DFT results

crystal  symmetry  case  functional  remark  result
tetragonal GeO2  -  W_{i} migration, path: the lowest for long-range travel along one line, charge +3  r2SCAN meta-GGA  a rival form or path lies close; the supercell may bias an open shell's anisotropy; not checked against measurements  Em(ΔV/V0 = -1.5%, hydrostatic strain) 2.390 eV; Em(ΔV/V0 = +1.5%, hydrostatic strain) 2.500 eV; migration barrier Em (ε_biaxial = -2%, (001) plane) 2.651 eV; migration barrier Em (ε_biaxial = +2%, (001) plane) 2.127 eV; diffusion barrier for the most favourable orientation under uniaxial [100] loading, strain -1% 2.475 eV; diffusion barrier for the most favourable orientation under uniaxial [100] loading, strain +1% 2.411 eV
sphalerite (ZnS)  -  Ru_{i} migration, path: the lowest for long-range travel, charge 0  r2SCAN meta-GGA  not checked against measurements  Em(ΔV/V0 = -1.5%, hydrostatic strain) 0.716 eV; Em(ΔV/V0 = +1.5%, hydrostatic strain) 0.596 eV; lowest migration barrier over all orientations under -2% biaxial strain in the (001) plane 0.671 eV; lowest migration barrier over all orientations under +2% biaxial strain in the (001) plane 0.569 eV; diffusion barrier for the most favourable orientation under uniaxial [110] loading, strain -1% 0.644 eV; diffusion barrier for the most favourable orientation under uniaxial [110] loading, strain +1% 0.609 eV
Nb  Im-3m  Pd migration by the vacancy mechanism, path: the lowest for long-range travel, on Nb's site, paired with a vacancy of Nb  DFT (PBEsol)  this method makes the host too soft in shear; an unconfirmed saddle; this method missed its lab check  Em(ΔV/V0 = -1.5%, hydrostatic strain) 1.140 eV; Em(ΔV/V0 = +1.5%, hydrostatic strain) 1.105 eV; lowest migration barrier over all orientations under -2% biaxial strain in the (110) plane 1.020 eV; lowest migration barrier over all orientations under +2% biaxial strain in the (110) plane 1.046 eV; diffusion barrier for the most favourable orientation under uniaxial [100] loading, strain -1% 1.124 eV; diffusion barrier for the most favourable orientation under uniaxial [100] loading, strain +1% 1.126 eV
B4 ZnO  -  Br_{i} migration, path: the lowest for long-range travel, charge -1  r2SCAN meta-GGA  a rival form or path lies close; not checked against measurements  Em(ΔV/V0 = -1.5%, hydrostatic strain) 0.731 eV; Em(ΔV/V0 = +1.5%, hydrostatic strain) 0.886 eV; migration barrier Em (ε_biaxial = +2%, (001) plane) 0.769 eV; diffusion barrier for the most favourable orientation under uniaxial [100] loading, strain -1% 0.801 eV; diffusion barrier for the most favourable orientation under uniaxial [100] loading, strain +1% 0.801 eV